DFT results

crystal; system; method; remark; ⁶⁷Zn isotropic hf coupling [MHz]; ⁶⁷Zn hyperfine principal value (smallest in magnitude) [MHz]; intermediate-magnitude ⁶⁷Zn A-tensor principal component [MHz]; ⁶⁷Zn hyperfine coupling A_zz (largest-magnitude principal value) [MHz]
InGaZnO₄ (amorphous, low density, 4.75 g/cm³); "Zn atom (neighbours O at 1.81, 1.91 and 2.06 Å; nearest metal In at 2.82 Å; 4.38 Å from the defect) at an O vacancy holding one H (charge 0; as H on metal; the missing O was bonded to 2 In, 1 Ga and 1 Zn; nearest metals Zn at 2.0 Å, Ga at 2.2 Å, In at 2.6 Å, In at 2.9 Å and Ga at 3.2 Å)"; LAK on r2SCAN geometries; "not checked against measurements; a learned potential made the glass; the isotropic part lacks core polarization; this form is never the stable one in HSE06"; 12.4; 11.8; 12.2; 13.3